Computed values

formula	symmetry	case	theory	remark	result
aluminium nitride	-	Sc–Be complex (ScAl–BeAl), charge +1, spin 1, about C1 symmetry, nucleus: Al with 4 N at 1.87 to 1.89 Å, 1.89 Å from the atom with the most spin	PBEsol on HSE06 geometries	not a gapped ground state in this method; the isotropic part lacks core polarization	a_iso(²⁷Al) -10.8 MHz; ²⁷Al dipolar hyperfine coupling b (A∥ = a_iso + 2b) 0.41 MHz
gallium mononitride	-	vacancy–Cd complex (VGa–CdGa), net spin 2 μB at charge 0 and 3 μB at charge -1, in a metastable form at charge 0	DD-r²SCAN	the same atoms are lower as another defect; may be a broken-symmetry spin state; the spin is unsure; the carrier changes its orbital on the way; such barriers missed their lab check, and real ones can be far lower	Eb (Marcus), hole capture, q = -1 0.32 eV
alpha-Al2O3	R-3c	N on O's site next to interstitial Cu, charge +3, spin 3/2, about C1 symmetry, nucleus: Al with 5 O at 1.78 to 2.03 Å, 1 N at 1.99 Å and 1 Cu at 2.28 Å, 1.99 Å from the atom with the most spin	HSE06	the isotropic part lacks core polarization	a_iso(²⁷Al) -9.99 MHz; ²⁷Al dipolar hyperfine coupling b (A∥ = a_iso + 2b) 1.03 MHz
amorphous Ga-Zn oxide (Ga:Zn = 1:2)	-	O atom (bonded to 4 Zn; 3.14 Å from the defect) at an O vacancy (charge +2; the missing O was bonded to 1 Ga and 3 Zn; nearest metals Ga at 2.1 Å, Zn at 2.4 Å, Zn at 2.4 Å, Zn at 2.6 Å and Zn at 3.3 Å)	r²SCAN	such values missed their lab check; a learned potential made the glass; includes a lasting rearrangement of the glass; the sign means little, as η is near 1	¹⁷O quadrupole coupling C_Q (eQV_zz/h) 1.68 MHz; electric field gradient asymmetry parameter 0.96
amorphous SiO2 with 4.1 OH per nm²	-	reaction O-H* + O-SnCl3* → (O)2SnCl2* + HCl (later ligand exchange; following O-H* + SnCl4 → O-SnCl3* + HCl; the grafted Sn is bonded to one O and one OH of the surface), 1.45 nm² cell	r²SCAN+rVV10	not checked against measurements; one patch of a glass that a learned potential made	reaction energy including product desorption 0.98 eV; surface reaction energy excluding product desorption 0.57 eV; ΔE_des of the gaseous product 0.41 eV
HfSiO4	I41/amd	Fe on Hf's site, net spin 6 μB at charge 0 and 5 μB at charge -1	HISS	the spin is unsure; from an extrapolated curve; such barriers missed their lab check, and real ones can be far lower	classical hole-capture energy barrier from the crossing of the configuration-coordinate curves, initial charge -1 0.02 eV; Eb (Marcus), hole capture, q = -1 0.02 eV
β-Si3N4	P63/m	Ge on Si's site next to Hf on Si's site, net spin 0 μB at charge 0 and 1 μB at charge -1	r²SCAN	one charge is never the lowest (negative U); the pair isn't bound at some charges	configuration-coordinate difference ΔQ between the q = 0 and q = -1 equilibrium geometries 2.36 amu^½ Å; largest single-atom relaxation between charge states 0 and -1 0.14 Å
the aqueous cleavage of the Si-O bond of Si(CH3)F2-OSiH3 (a cluster model of a low-k organosilicate) by F⁻	-	3 further explicit waters, etchant at 1 mol/L, associative path	r²SCAN-D4/SMD//B3LYP-D4	this method missed its lab check; the change with temperature is unreliable; rough, as its top isn't a saddle	log10 of the Eyring rate constant per bond (s⁻¹) at 80 °C and 1 M etchant 1.5
gaseous Hf(OEt)4	-	name: tetraethoxohafnium	G0W0@ωB97X-D3(BJ)//ωB97X-D3(BJ)	not checked against measurements	ionization energy of occupied level 1, counted from the highest, degenerate levels grouped 9.8 eV; ionization energy of occupied level 2, counted from the highest, degenerate levels grouped 10.5 eV; ionization energy of occupied level 3, counted from the highest, degenerate levels grouped 10.9 eV; ionization energy of occupied level 4, counted from the highest, degenerate levels grouped 13.2 eV; ionization energy of occupied level 5, counted from the highest, degenerate levels grouped 13.4 eV; ionization energy of occupied level 6, counted from the highest, degenerate levels grouped 13.6 eV
SiH2CH3_ad on the Si termination of tetragonal MoSi2(112) already bearing I adatoms at an areal density of 5.6 nm⁻²	-	1.24 nm² cell	RPBE//rev-vdW-DF2	the same calculation in rev-vdW-DF2 missed its lab check on clean surfaces; the layer rearranges into a higher form than its reference, and a lower one may exist; the search may have missed a lower arrangement of the layer	formation energy w.r.t. CH4(g) + SiH4(g) + H2(g) 1.55 eV; shift in adsorption energy vs. the clean surface (positive if weaker) 1.71 eV
3C-SiC	F-43m	Co on Si's site, net spin 3 μB at charge 0 and 4 μB at charge -1, in a metastable form at charge 0	HISS + one-dimensional multiphonon theory with HSE06 coupling	the spin is unsure; other routes probably dominate; such values missed their lab check badly, and real capture can be far faster	electron trapping cross-section at 300 K, direct multiphonon mechanism, trap charge 0 before capture 6.9e-24 cm²
Al(CH3)2 adsorbed on the Al/Ir-terminated (110) surface of IrAl precovered with Al at 3.9 nm⁻²	-	1.02 nm² cell	r²SCAN+rVV10//rev-vdW-DF2	the same calculation in rev-vdW-DF2 missed its lab check on clean surfaces	formation energy relative to Al(s), CH4(g) and H2(g) -0.34 eV; shift in adsorption energy vs. the clean surface (positive if weaker) 0.30 eV